With r²SCAN+rVV10, we obtain for Ag3SnTe4 in I-42m, #121 a crystallographic density Dx of 6.16 g/cm^3, a decomposition energy ΔEd (compound minus competing phases) of 45 meV/atom, a cohesive energy of the solid of 2.96 eV per atom and a density of states at the Fermi level of 0.52 per eV per atom.